First-principles data

Crystal; Case; Theory; Remark; Only stable charge state within the gap of amorphous InGaZn4O7 [e]
H interstitial near the amorphous Al2O3/amorphous InGaZn4O7 interface; within amorphous Al2O3, 1.5 Å off interface 2, attached to 1 O in charge state q = +1, to 2 Al in charge state q = -1; HSE06; "one site in one model; shallow levels aren't counted; its depth differs with its charge"; 1
Al_Zn + H near the interface of amorphous HfO2 on amorphous InGaZn4O7; depth in a-InGaZn4O7 = 2.3 Å, relative to interface 1; HSE06; "one site in one model; shallow levels aren't counted"; 2